r2SCAN run on titanium in place of an copper atom in amorphous Cu50Zr50, averaged over the different sites (remark: not checked against measurements; a learned potential made the glass) finished: formation energy of the substitutional atom, bulk Ti and Cu references = 0.90 eV
r²SCAN ΔSCF on r²SCAN+rVV10 geometries run on hydroxylated w-ZnO(0001) with a bridging OH coverage of 5.6 nm⁻², N atom (in H8NSi3; bonded to 3 Si, and to Zn of the surface) of reacted trisilylamine (split into H8NSi3 (on O and Zn) and H (on Zn)), at a coverage of 0.92/nm² (remark: not checked against measurements; the slab has an unscreened polarization field; other products may be lower) finished: shift in N 1s core ionisation energy relative to nitrogen attached to 3 Si in SiH3(NSi2H6) gas = -2.68 eV, initial-state term of ΔE_B(N 1s) relative to N attached to 3 Si in SiH3(NSi2H6) gas = -1.03 eV, screening contribution to the N 1s binding energy shift with respect to N bound to 3 Si atoms in gaseous SiH3(NSi2H6) = -1.65 eV
B3LYP-D4/C-PCM with no outer waters run on [Fe(C3H4N2)2(H2O)4]²⁺ in aqueous solution, octahedral, quintet, ligand bound by 2 ring N, protonated at ring N ×2; ligand, in any protonation state: imidazole finished: max. harmonic vib. freq. = 3839 1/cm
harmonic transition-state theory on rev-vdW-DF2 run on the reaction SiHCl3* → SiHCl2* + Cl* on Si-terminated NbSi2(10-12) precovered with 6.5 Br per nm², 1.53 nm² cell (remark: this method missed its lab check on clean surfaces' barriers; the surface itself rearranges; the layer rearranges into a higher form than its reference, and a lower one may exist) finished: log10 of the forward rate coefficient in s⁻¹ at 200 °C = -17.9, log10 of the forward rate coefficient in s⁻¹ at 300 °C = -12.7, log10 of the forward rate coefficient in s⁻¹ at 400 °C = -9.1, log10 of the reverse reaction rate per site in s⁻¹ at unit coverages and 300 °C = -5.6, log10 of the unblocked reaction probability per gas-surface encounter at 300 °C (no blocking by the layer) = -26.1